Calculated properties

Crystal, Symmetry, Theory, Average Bader volume of Co [Å^3], Average Bader volume of H [Å^3], Average Bader volume of Br [Å^3]
CoH2Br2, C2/m, r²SCAN+U+rVV10, 11.4, 10.0, 32.7